Formula	Symmetry	Theory	Bulk modulus K [GPa]	experiment
Sr3Ni8B8	No. 2	DFT-r2SCAN	107	-
Ge2V3S6	No. 148	DFT-r2SCAN	62	-
Cu2Se	No. 90	r2SCAN+rVV10	36	-
CaF2	No. 12	DFT-r2SCAN	42	CaF2 (Fm-3m): bulk modulus = 84.5 GPa (adiabatic)